DFT results

According to GW (G0W0@PBE), CdI2-type I2Mg (+1.6% (0001) biaxial strain) has a calculated electronic band gap of 5.09 eV.